Simulation summary

When W_Ga in beta-gallium oxide (charge-state-specific ground-state geometry) is calculated with DD-r2SCAN (remark: not checked against measurements), the (3+/2+) CTL above the VBM is 2.44 eV, the ∂(ε(+3/+2) − E_VBM)/∂P is -10 meV/GPa and the pressure coefficient of EC − ε(+3/+2) is 55 meV/GPa.

We ran HSE06//r2SCAN+rVV10 on the removal of one surface atom as ZnCl2(g) on OH-terminated a-InGaZnO4 with 1.7 HCl/nm² adsorbed (rearranged structure) (lateral cell area of 1.16 nm²) (remark: not checked against measurements; a rebuilt layer, which a real surface needn't reach; an upper bound; one patch of a glass that a learned potential made) and found that its removal energy of the most easily removed site found, with surface species providing any ligands is 3.72 eV.

We ran transition-state theory on HSE06-D3(BJ)//r2SCAN+rVV10 with a ωB97M-V cluster correction on the etch step (*O)2SiF2 + HF(g) + HF(g) → (*O)SiF3 + *OH + HF(g) (HF breaking the Si-O back bond, with a second HF as the proton's relay; once the site has reacted with 1 HF) on (101) surface of α-cristobalite SiO2 with 4.9 fluorine atoms per square nanometer (periodic slab with a lateral area of 1.63 nm²) (remark: r2SCAN+rVV10 missed its lab check on barriers) and found that its log10 of the elementary-step rate constant in s⁻¹ from the adsorbed state at T = 25 °C is -4.4, its log10 of the elementary-step rate constant in s⁻¹ from the adsorbed state at T = 250 °C is 1.7 and its log10 of the elementary-step rate constant in s⁻¹ from the adsorbed state at T = 600 °C is 4.9.

We ran r2SCAN+rVV10 on the reaction O-H* + ZrCp(NMe2)3 → O-Zr(C5H5)(NMe2)2* + HNMe2 (first ligand exchange) on hydroxylated monoclinic HfO2(001), with 7.6 bridging OH per nm² (1.06 nm² cell) (remark: crowded by its periodic images) and found that its d(H–N) at the TS (bond formed) is 1.50 Å, its d(Zr–O) at the TS (bond formed) is 2.45 Å, its R(O-H) in the transition-state geometry, bond broken is 1.10 Å, its R(Zr-N) in the transition-state geometry, bond broken is 2.21 Å and its lower bound on ν‡ (imaginary mode, absolute value) is 129 cm-1.

When the reaction RuO4 → RuO4* (in which the surface's Si-N bond parts) at a full inhibitor layer of hexafluoroacetylacetone (enol) (bound by Hhfac + NH2* → C5HO2F6* + NH3; 1.7 per nm²), less one molecule per cell, on amorphous Si3N4 with 4.3 NH2 and 4.3 NH per nm² (1.16 nm² cell) is calculated with rev-vdW-DF2//r2SCAN+rVV10 (remark: not checked against measurements; a structure isn't fully relaxed; from a constrained structure, not a true saddle; its edge-sharing tetrahedra may be unusually reactive; one patch of a glass that a learned potential made; the slab has a lower form), the transition-state energy relative to the separated reactants is 2.67 eV, the surface reaction barrier starting from the adsorbed state is 3.31 eV and the TS energy on the inhibited surface relative to that on the uninhibited surface, each at its best site is 2.34 eV.

We ran r2SCAN+rVV10 on a gain peak (mostly the Si-H stretch of SiH bonded to three Si) in the infrared difference spectrum (after less before, reacting groups only, field normal to the surface, 20 cm-1 line width) of the step PH3(g) → PH2* + H* (at two bonded surface atoms (bare Si and bare Si)) on otherwise H-saturated Si(110) surface (lateral cell size 1.3 nm²) (remark: not checked against measurements; this method's intensities are noisy on Si and Ge, and weak ones by twofold or more; the product may have lower forms) and found that its infrared intensity per cell of a single line as high as the gain peak is 13 km/mol.

We ran DFT-LDA on perovskite-phase GdScO3 ((001) thin film, -1% in-plane biaxial strain, P21/m, pseudocubic setting with a ≤ b, single domain, clamped cell, 0 K) (remark: not checked against measurements) and found that its mean static relative permittivity is 23.7, its static k value in the film thickness direction is 24.6, its static dielectric constant along a is 21.2, its εb(0) is 25.4 and its static permittivity εc is 24.5.

When a single Cu adatom on Ru(0001) with Sb in a quarter of its top layer is calculated with r2SCAN+rVV10 (remark: this method missed its lab check on metal adatoms; the slab's magnetism may be an artefact; the added element's arrangement is assumed), the E_ads (vs. isolated atom, negative = bound) is -3.210 eV.

We ran HSE06 on r2SCAN geometries on an O atom (bonded to 2 In and 1 Ga at 1.88 to 2.15 Å) in non-crystalline In-Ga oxide of metal composition In:Ga = 1:1 (defect-free, melt-quenched sample 2) (remark: such values missed their lab check; a learned potential made the glass) and found that its ¹⁷O quadrupolar coupling constant C_Q is 5.61 MHz.

When the gas-phase EI fragmentation SiH(OSiH3) + e⁻ → [SiH3O]⁺ (rearrangement ion) + SiH + 2e⁻ is calculated with CCSD(T)//ωB97X-D3(BJ) (remark: not checked against measurements), the thermochemical threshold Eth(0 K) is 11.48 eV.

When an O vacancy with added N near the interface of amorphous HfO2 on amorphous In2O3 (5.4 Å into the amorphous HfO2 from interface 1) is calculated with hybrid DFT (HSE06) (remark: one site in one model), the net spin magnetic moment in charge state +3 is 2 μB, the length of the shortest bond formed by the N atom, with O, charge state +3 is 1.212 Å, the IAO charge of the N atom, charge state +3 is -0.16 e and the max. Hirshfeld spin per atom (N, q = +3) is 0.88 μB.

When the reaction MnF(g) → Mn(g) + F(g) is calculated with B2GP-PLYP-D3(BJ)//ωB97X-D3(BJ) (remark: not checked against measurements), the bond strength (BDE, 0 K) is 4.50 eV.

We ran DFT (r2SCAN) on the deformation stacking fault I2 on the (0001) basal plane of a random hexagonal close-packed Ru0.917Pt0.083 alloy (segregation not included) (remark: this method missed its lab check) and found that its fault energy γ is 509 mJ/m².

We ran LC-ωPBE-D3(BJ)/SMD//B3LYP-D4 with no outer waters on the aqueous conversion of [Zn(C7H5O2)(H2O)5]⁺ (octahedral, singlet, ligand bound by 1 carboxyl O) to [Zn(C7H5O2)(H2O)3]⁺ (trigonal bipyramidal, singlet, ligand bound by 2 carboxyl O) (balanced by liquid water; ligand, in any protonation state: benzoate) (remark: not checked against measurements) and found that its standard-state Gibbs free energy change (25 °C) is -1.3 kJ mol⁻¹.

When the gas-phase abstraction SiHCl3 + SiH3 → SiHCl2 + SiH3Cl is calculated with r2SCAN-D4//ωB97X-D3(BJ), the H(products) − H(reactants) at 298 K is 6.3 kJ mol⁻¹.

When isolated Ir atom on free-standing monolayer h-BN with a four-atom hole (one N and its 3 neighbours) passivated by one H on each of its 6 rim atoms is calculated with HSE06+rVV10 on r2SCAN+rVV10 geometries (remark: the same calculation in r2SCAN+rVV10 missed its lab check; a lower state that displaces an atom of the sheet isn't counted), the adsorption energy at the most stable site, relative to the isolated atom (positive = bound) is 1.15 eV and the lowest-energy-site energy with respect to an adatom on the pristine monolayer is -0.25 eV.

When the reaction O-H* + MoCl5 → O-MoCl4* + HCl at a full inhibitor layer of bis(dimethylamino)dimethylsilane (bound by SiMe2(NMe2)2 + H* → SiC4H12N* + C2H7N; 1.8 per nm²), less one molecule per cell, on amorphous Al2O3 with 7.2 OH/nm² (lateral cell area: 1.11 nm²) is calculated with rev-vdW-DF2//r2SCAN+rVV10 (remark: not checked against measurements; one patch of a glass that a learned potential made; the slab has a lower form), the transition-state energy relative to the separated reactants is -1.01 eV, the surface reaction barrier starting from the adsorbed state is 0.48 eV, the TS energy on the inhibited surface relative to that on the uninhibited surface, each at its best site is 0.01 eV, the reaction energy from the separated reactants to the adsorbed products is -1.83 eV and the reaction energy from the separated reactants to the separated products is -1.40 eV.

When V_O defect in amorphous In-Zn oxide, In/Zn = 1/2 (independent structural model 2 with 156 atoms) is calculated with HSE06 (relaxed in HSE06) (remark: a learned potential made the glass; not checked against measurements; corrected for the glass's own relaxation), the activation energy for long-range migration out of the deepest trap site, charge +2 is 1.15 eV.

When the gas-phase reaction [GaMeCl2]2 → 2 GaMeCl2 is calculated with CCSD(T)//PBE0-D3(BJ), the dissociation enthalpy (T = 298 K) is 100.9 kJ mol⁻¹.

We ran transition-state theory on HSE06-D3(BJ)//r2SCAN+rVV10 on the reaction Cl* + H* → HCl(g) (recombinative desorption) at neighbouring atoms of two dimers in one row (Ge-Cl and Ge-H) on otherwise H-covered Si(001)-2×1, with its top three layers of Ge (2.36 nm² slab cell) (remark: r2SCAN+rVV10 missed its lab check on barriers; its electronic state is in doubt; the saddle may be that of another motion) and found that its log10 of the rate constant in s⁻¹ at 400 °C is -4.5, its log10 of the rate constant in s⁻¹ at 600 °C is 0.0, its log10 of the rate constant in s⁻¹ at 800 °C is 2.8 and its log10 of the rate constant in s⁻¹ at 1000 °C is 4.7.

When single Sr atom on free-standing ML 1H-TaS2 with one empty S column is calculated with rev-vdW-DF2 (remark: the same calculation in r2SCAN+rVV10 missed its lab check), the energy of the transition state for crossing the sheet, with the free atom as zero is -0.64 eV, the transition-state energy of through-layer migration, bulk strontium as reference is 0.94 eV and the transition-state energy for passing through the sheet, relative to an adatom on the pristine sheet is 4.10 eV.

When an O atom (bonded to 1 Ga and 2 Zn; 1.86 Å from the defect) at an O vacancy holding two H (charge +2; as one H on metal and a hydroxyl; the missing O was bonded to 2 Ga and 1 Zn; nearest metals Ga at 1.7 Å, Zn at 1.9 Å, Ga at 2.5 Å, Ga at 3.1 Å and In at 3.5 Å) in a-In–Ga–Zn–O with cation ratio In:Ga:Zn = 1:3:2 is calculated with DFT (r2SCAN) (remark: such values missed their lab check; a learned potential made the glass), the ¹⁷O quadrupolar coupling constant C_Q is 3.51 MHz and the asymmetry ηQ of the quadrupole coupling tensor is 0.84.

We ran optB88-vdW//rev-vdW-DF2 on the reaction cyclo[CH2CH2CH2CHCHCH]* → chd* + H* on N/Ti-terminated TiN(100) (chd: 1,3-cyclohexadiene) (remark: not checked against measurements) and found that its reaction energy at infinite separation of the adsorbed species is 1.05 eV.

We ran ωB97M-V//ωB97X-D3(BJ) on the gas-phase dissociative ionization e⁻ + Pt(OAc) → Pt + OAc⁺ (rearranged) + 2 e⁻ (remark: not checked against measurements; a ground state's spin is unsure) and found that its thermochemical threshold Eth(0 K) is 10.68 eV.

We ran ωB97M-V//ωB97X-D3(BJ) on the gas-phase dissociative electron attachment e⁻ + GaCpCl2 → GaCl2⁻ + Cp (remark: not checked against measurements) and found that its thermochemical threshold Eth(0 K) is -0.53 eV.

We ran rev-vdW-DF2 on r2SCAN+rVV10 geometries on one Sn atom on free-standing monolayer 1H-WS2 with two neighbouring empty S columns (remark: the same calculation in r2SCAN+rVV10 missed its lab check; a lower state that displaces an atom of the sheet isn't counted) and found that its adsorption energy at the most stable site, relative to the isolated atom (positive = bound) is 3.34 eV and its lowest-energy-site energy with respect to an adatom on the pristine monolayer is -2.31 eV.

When the neutral complex [Ni(CH2N5)2(H2O)4] in water (octahedral, triplet, ligand bound by 2 ring N; ligand, in any protonation state: 5-aminotetrazolate) is calculated with B3LYP-D4/C-PCM with no outer waters, the highest vibrational wavenumber in the harmonic approximation is 3826 cm-1.

When acid hydrolysis of the Ga–As bond in the GaAs cluster model Ga(OH)2(H2O)-AsH2 by aqueous H3O⁺ (reactants plus 3 explicit H2O, etchant conc. 1 M, hydrolysis route) is calculated with ωB97M-V/SMD//B3LYP-D4 (remark: this method missed its lab check; includes the metal's uptake of water; the metal may hold too few waters), the Gibbs free energy of the reactant complex relative to the separated reactants at 25 °C is -10.9 kJ mol⁻¹, the relative Gibbs free energy of transition state 1 (H transfer, 25 °C, separated reactants = 0) is 62.3 kJ mol⁻¹, the free-energy change at 25 °C from the separated reactants to the intermediate with the bond unbroken and no new group besides water on the metal is 14.0 kJ mol⁻¹ and the relative Gibbs energy of the post-reaction complex (25 °C, separated reactants as zero) is 3.8 kJ mol⁻¹.

We ran transition-state theory on r2SCAN+rVV10 with RPBE's prefactor on the Ir monomer at an A step (square microfacet) on Co(0001) (remark: this method missed its lab check on barriers; the prefactor is assumed, and may be tenfold off) and found that its interlayer mass-transport rate per path, exchange mechanism, downward, at 25 °C is 2e+10 s⁻¹ and its interlayer mass-transport rate per path, exchange mechanism, downward, at 100 °C is 4.9e+10 s⁻¹.

We ran DD-r2SCAN on Re on Si's site in 4H-SiC (P63mc) (on the quasi-cubic site of Si, net spin 1 μB at charge +2 and 2 μB at charge +1) (remark: such values missed their lab check) and found that its free-to-bound emission linewidth at 0 K (electron capture in charge state +2) is 0.41 eV.

We ran RPBE//rev-vdW-DF2 on the reaction MoO2Cl* → MoO2* + Cl* on Si-terminated Mo3Si(110) (remark: this method puts whole depositions too far uphill) and found that its reaction energy at infinite separation of the adsorbed species is -0.13 eV.

We ran r2SCAN-D4/SMD//B3LYP-D4 with no outer waters on the aqueous conversion of [Sc(HO2)(H2O)5]²⁺ (distorted pentagonal bipyramidal, singlet, ligand bound by 1 O and 1 OH, protonated at coordinated O) to [Sc(HO2)(H2O)6]²⁺ (dodecahedral, singlet, ligand bound by 1 O and 1 OH, protonated at coordinated O) (balanced by liquid water; ligand, in any protonation state: peroxide) (remark: not checked against measurements) and found that its standard-state Gibbs free energy change (25 °C) is 11.7 kJ mol⁻¹.